Simulation summary

compound & symmetry & method & result \\
\hline
hexagonal CaLaPd$_4$In$_2$ & P$\bar{6}$m2 & r²SCAN & bulk modulus 78 GPa \\
orthorhombic LaRh$_3$Sn$_2$ & Imma & r²SCAN & formation energy -0.71 eV per atom \\
tetragonal TbTiSi & P4/nmm & r²SCAN & electrons per atom (filled shells, Tb 5d) 2.2; band centre from the Fermi level (filled shells, Tb 5d) -1.73 eV; electrons per atom (filled shells, Ti 3d) 2.9; band centre from the Fermi level (filled shells, Ti 3d) -1.32 eV; electrons per atom (filled shells, Si 3p) 3.2; band centre from the Fermi level (filled shells, Si 3p) -2.26 eV \\
orthorhombic Na$_4$AgF$_5$ & Immm & r²SCAN & mean electron effective mass 0.72 electron masses \\